[SevenNet-0 (machine-learned potential)] SmB5P [P4mm, no. 99]: formation energy = -0.40 eV per atom
[DFT (PBEsol)] Heusler MnRu2Si [Fm-3m], -1.5% biaxial strain in the (001) plane: density of states within about 0.2 eV of the Fermi level = 0.559 states/eV per atom, mean Fermi velocity = 3.038 10⁵ m/s, spin polarisation near the Fermi level = 93.12 %, largest spin moment on one atom = 2.817 μB, energy relative to the unstrained cell = 7.644 meV/atom, mean in-plane stress, positive in tension = -6.484 GPa